Calculated properties

crystal, space group, system, method, result
Ag5Al, P-62m, -, HSE, density of states within about 0.2 eV of the Fermi level 0.215 states/eV per atom
CaAl2Se4, -, "film, in (100) orientation,, approximately 7 Å thick, indexed in the ordered unit cell, with Te on the outermost Se sites", DFT-LDA, ionization potential 5.87 eV
orthorhombic TaVB3(001) surface, "Cmcm, #63", 9.1 Å thick film, r²SCAN, surface energy 3.24 J/m²
hexagonal Zr3PtPd2Zn3(10-10) surface, "P-62m, #189", 6.2 Å thick film, PET-OMat-S (machine-learned potential), surface energy 1.65 J/m²
PdGaO2, R-3m, "(11-20) surface, 8.8 Å film", vdW-DF3-opt2, work function 4.97 eV
tetragonal BaCoGa6, "P4/mmm, #123", -, r²SCAN, energy of formation -0.31 eV per atom
monoclinic Pd3AgTe(010) surface, "P2_1/m, #11", 7.1 Å thick film, GGA-PBEsol, density of states within about 0.2 eV of the Fermi level 0.561 states/eV per atom
CuAl3, R-3m, "(11-20) surface, 7.0 Å film", r²SCAN, calculated band gap 0.00 eV
hexagonal Nb2W5C7, "P-6m2, #187", -, r2SCAN+SOC, energy of formation -0.22 eV per atom
tetragonal ordered Cd0.5Zn0.5GeAs2, "I-4, #82", -, ωB97X, calculated widest gap near the Fermi level 4.492 eV; calculated gap between filled and empty levels 4.492 eV
cubic MgLa4Ru, "F-43m, #216", -, PET-OMat-S (machine-learned potential), energy of formation -0.21 eV per atom
Au2In, -, "(101) film, about 9 Å thick, with Bi for the outermost In", HSE, calculated band gap 0.00 eV